Simulation summary

r²SCAN predicts that HfPt9Al2 [P4/mmm] has a bare intraband plasma frequency ħω_p of 3.54 eV, a smallest principal Drude plasma energy ħω_p of 3.31 eV, an energy of the lowest plasmon mode of 21.42 eV, a solar absorptivity of the opaque material of 43 %, a light transmittance τv of a 10 nm layer of 11 % and a width of the photon-energy range with hyperbolic dispersion of 0.00 eV.
r2SCAN+rVV10 predicts that Ba2Sr5Sb3O2 [I4/mmm] has a Drude plasma frequency of 1.57 eV, an RMS Fermi velocity of 2.53 ×10⁵ m/s, a ρ·λ of 61.8 ×10⁻¹⁶ Ω m², a minimum plasma energy ħω_p of 0.71 eV, a highest plasma frequency ωp in any direction of 1.86 eV and a ρ0λ along the best axis of 44.8 ×10⁻¹⁶ Ω m².